Calculated properties

| compound | space group | theory | result |
|---|---|---|---|
| tetragonal lanthanum platinum gallium silicide La2Pt4GaSi3 | P-4m2 | r²SCAN | mean Bader charge (La) 1.65 e; mean Bader charge (Pt) -1.45 e; mean Bader charge (Ga) 0.49 e; mean Bader charge (Si) 0.67 e |
| hexagonal lanthanum nickel germanide La5NiGe3 | P6_3/mcm | r²SCAN | mean Bader charge (La) 1.33 e; mean Bader charge (Ni) -1.19 e; mean Bader charge (Ge) -1.82 e |
| orthorhombic Ba3AlSn2 intermetallic | Pnma | r²SCAN | mean Bader charge (Ba) 1.17 e; mean Bader charge (Al) 0.05 e; mean Bader charge (Sn) -1.78 e |
| Rb4Zr6BCl18 | C2/m | r2SCAN+rVV10 | mean Bader charge (Rb) 0.88 e; mean Bader charge (Zr) 1.98 e; mean Bader charge (B) -2.35 e; mean Bader charge (Cl) -0.72 e |
| antiperovskite Nd3InN | - | r²SCAN | mean Bader charge (Nd) 1.30 e; mean Bader charge (In) -1.98 e; mean Bader charge (N) -1.92 e |
| orthorhombic strontium gallium arsenide Sr3GaAs3 | Pnma | r2SCAN+rVV10 | mean Bader charge (Sr) 1.43 e; mean Bader charge (Ga) 0.49 e; mean Bader charge (As) -1.59 e |
| Sc2Pd6B | P4/mmm | r²SCAN | mean Bader charge (Sc) 1.70 e; mean Bader charge (Pd) -0.59 e; mean Bader charge (B) 0.16 e |
| tetragonal uranium osmium carbide U2OsC2 | I4/mmm | r²SCAN | mean Bader charge (U) 1.84 e; mean Bader charge (Os) -0.56 e; mean Bader charge (C) -1.56 e |
| rhombohedral yttrium magnesium selenide YMgSe2 | R3m | r²SCAN | mean Bader charge (Y) 1.50 e; mean Bader charge (Mg) 1.68 e; mean Bader charge (Se) -1.59 e |
| monoclinic NaMn(AsO4)(CO3) | P2_1 | r2SCAN+U | mean Bader charge (Na) 0.91 e; mean Bader charge (Mn) 2.05 e; mean Bader charge (C) 2.37 e; mean Bader charge (As) 2.87 e; mean Bader charge (O) -1.17 e |
| orthorhombic strontium palladium fluoride Sr2PdF6 | Cmce | r²SCAN | mean Bader charge (Sr) 1.73 e; mean Bader charge (Pd) 1.15 e; mean Bader charge (F) -0.77 e |
| orthorhombic sodium tin chloride NaSn2Cl5 | Pnnm | r2SCAN+rVV10 | mean Bader charge (Na) 0.89 e; mean Bader charge (Sn) 1.32 e; mean Bader charge (Cl) -0.71 e |
| orthorhombic Sr3Ga5 intermetallic | Cmcm | r²SCAN | mean Bader charge (Sr) 1.30 e; mean Bader charge (Ga) -0.78 e |
| C22H18Cl2N2Pd | P-1 | r2SCAN+rVV10 | mean Bader charge (N) -1.26 e; mean Bader charge (H) 0.07 e; mean Bader charge (Pd) 0.75 e; mean Bader charge (C) 0.07 e; mean Bader charge (Cl) -0.57 e |
| rhombohedral thallium cobalt chloride Tl6CoCl8 | R-3m | r2SCAN+U+rVV10 | mean Bader charge (Tl) 0.74 e; mean Bader charge (Co) 1.29 e; mean Bader charge (Cl) -0.71 e |
| MnThSe3 | Cmcm | r²SCAN | mean Bader charge (Mn) 1.18 e; mean Bader charge (Th) 2.23 e; mean Bader charge (Se) -1.14 e |
| monoclinic PtN2Se2 | C2/m | r2SCAN+rVV10 | mean Bader charge (Pt) 0.19 e; mean Bader charge (N) -0.01 e; mean Bader charge (Se) -0.08 e |
| monoclinic sodium gallium protactinium chloride NaGa2PaCl8 | P2/m | r2SCAN+rVV10 | mean Bader charge (Na) 0.90 e; mean Bader charge (Ga) 0.77 e; mean Bader charge (Pa) 2.65 e; mean Bader charge (Cl) -0.64 e |
| orthorhombic LuNpPO | Pmc2_1 | r²SCAN | mean Bader charge (Lu) 1.70 e; mean Bader charge (Np) 1.57 e; mean Bader charge (P) -1.80 e; mean Bader charge (O) -1.47 e |
| orthorhombic calcium nickel arsenide Ca3Ni6As5 | Pmmn | r²SCAN | mean Bader charge (Ca) 1.39 e; mean Bader charge (Ni) -0.08 e; mean Bader charge (As) -0.74 e |
| orthorhombic magnesium platinum silicide Mg3Pt2Si2 | Pbcm | r²SCAN | mean Bader charge (Mg) 1.62 e; mean Bader charge (Pt) -2.54 e; mean Bader charge (Si) 0.12 e |
| monoclinic Ba(O2)2 | P2_1/c | r²SCAN | mean Bader charge (Ba) 1.67 e; mean Bader charge (O) -0.42 e |
| monoclinic Ag2AuZn7 intermetallic | Cm | r²SCAN | mean Bader charge (Ag) -0.31 e; mean Bader charge (Au) -0.86 e; mean Bader charge (Zn) 0.21 e |
| orthorhombic vanadium ruthenium phosphide VRu3P2 | Pmc2_1 | r²SCAN | mean Bader charge (V) 1.24 e; mean Bader charge (Ru) -0.11 e; mean Bader charge (P) -0.45 e |